Calculations on Mo/Rh(100) (single adatom) with transition-state theory on r2SCAN+rVV10 (remark: this method missed its lab check on barriers; the program warned about an electronic state; the prefactor is assumed, and may be tenfold off) yield a k<sub>ex</sub> per path, adatom ↔ surface atom (T = 25 °C) of 0.00045 s⁻¹, a k<sub>ex</sub> per path, adatom ↔ surface atom (T = 100 °C) of 0.71 s⁻¹, a k<sub>ex</sub> per path, adatom ↔ surface atom (T = 250 °C) of 3100 s⁻¹ and a k<sub>ex</sub> per path, adatom ↔ surface atom (T = 400 °C) of 320000 s⁻¹.

Calculations on one Cu adatom on Cu(100) with substitutional Ni at x = 0.25 in the first atomic layer with transition-state theory on RPBE with r2SCAN+rVV10's prefactor (remark: not checked against measurements; the added element's arrangement is assumed; the prefactor is assumed, and may be tenfold off) yield a k<sub>ex</sub> per path, adatom ↔ surface atom (T = 25 °C) of 0.95 s⁻¹, a k<sub>ex</sub> per path, adatom ↔ surface atom (T = 100 °C) of 320 s⁻¹, a k<sub>ex</sub> per path, adatom ↔ surface atom (T = 250 °C) of 250000 s⁻¹ and a k<sub>ex</sub> per path, adatom ↔ surface atom (T = 400 °C) of 9.9e+06 s⁻¹.

Calculations on a single Cu adatom on Mo(110) with Pd in a quarter of its top layer with transition-state theory on RPBE with r2SCAN+rVV10's prefactor (remark: not checked against measurements; the added element's arrangement is assumed; the prefactor is assumed, and may be tenfold off) yield a k<sub>ex</sub> per path, adatom ↔ surface atom (T = 25 °C) of 350 s⁻¹, a k<sub>ex</sub> per path, adatom ↔ surface atom (T = 100 °C) of 32000 s⁻¹, a k<sub>ex</sub> per path, adatom ↔ surface atom (T = 250 °C) of 5.5e+06 s⁻¹ and a k<sub>ex</sub> per path, adatom ↔ surface atom (T = 400 °C) of 9.6e+07 s⁻¹.

With transition-state theory on r2SCAN+rVV10, we obtain for a single adatom of Mo on W(110) with one quarter of its top-layer sites taken by Pd (remark: not checked against measurements; the added element's arrangement is assumed; the prefactor is assumed, and may be tenfold off) a k<sub>ex</sub> per path, adatom ↔ surface atom (T = 25 °C) of 6.3e-06 s⁻¹, a k<sub>ex</sub> per path, adatom ↔ surface atom (T = 100 °C) of 0.023 s⁻¹, a k<sub>ex</sub> per path, adatom ↔ surface atom (T = 250 °C) of 260 s⁻¹ and a k<sub>ex</sub> per path, adatom ↔ surface atom (T = 400 °C) of 47000 s⁻¹.